DFT results

rev-vdW-DF2 run on sublimation 1/2 In2(C4H7O3)2(Me)4(s) → InC6H13O3(g) (C4H7O3 has SMILES COC(=O)C(C)[O-]), molecular crystal, space group P21 (remark: this method missed its lab check on differences between like compounds) finished: ZPE(gas) − ZPE(crystal) = -5.5 kJ mol⁻¹